First-principles data

## Si2As4Se (No. 62), (100) surface plane
r2SCAN+rVV10 results
ionization potential: 5.19 eV

## OsSbSe (No. 14)
r2SCAN+rVV10 results
computed Eg: 1.26 eV

## Na2TaW5N8 (No. 187)
DFT-r2SCAN results
modulus of rigidity: 151 GPa
E-modulus: 376 GPa

## Sr3BSbN2 (Pm-3m), (110) surface
r2SCAN+rVV10 results
remark: may be polar
γ_surf: 1.10 J/m2

## Ba2SiTe2S2 (No. 11)
r2SCAN+rVV10, without spin-orbit coupling, at 300 K results
conduction-band density of states effective mass: 0.77 m_e
hole DOS mass: 0.87 m_e

## Lu2InSi2 (No. 55), (210) surface plane
DFT-r2SCAN results
γ_surf: 1.01 J/m2

## Er3Ni13B2 (No. 191)
DFT-r2SCAN results
modulus of rigidity: 86 GPa
E-modulus: 222 GPa

## BaSrCa3V3O13 (No. 147)
r2SCAN+U results
bulk modulus: 79 GPa